Calculated properties

When a surface Hf atom (bonded to 7 O; 1.8 Å below the adsorbate-free surface's top heavy atom) beside reacted CF3COOH (split into C2F3O2 (on Hf) and H (on O)) on hydroxylated monoclinic HfO2(-111), with 2.3 terminal OH and 2.3 bridging OH per nm² (coverage 0.76 per nm²) is calculated with PBEsol ΔSCF on r²SCAN+rVV10 geometries (remark: its lab check passed, but had no case like this; its calibration, in a metal, may not carry over; other products may be lower; less sure for a transition metal in a compound), the Hf 4f7/2 binding energy (referenced to the vacuum level of the adsorbate-free surface, calibrated to one measured line) is 21.14 eV.

We ran HSE06 ΔSCF on r²SCAN+rVV10 geometries on a Hf atom (bonded to 4 Br, and to O of the surface) of intact adsorbed HfBr4 on low-cristobalite SiO₂ (101) facet carrying trimethylsilyloxy groups at 2.4/nm² and OH at 2.4/nm² (areal coverage of 0.61 per square nanometer) (remark: its lab check passed, but had no case like this; one of several forms of this termination; its calibration, in a metal, may not carry over; less sure for a transition metal in a compound) and found that its Hf 4f7/2 binding energy (referenced to the vacuum level of the adsorbate-free surface, calibrated to one measured line) is 22.48 eV.